First-principles data

According to DFT (r2SCAN), MgZn2Cd2O5 (Cm, #8) has a computed E_gap of 0.91 eV.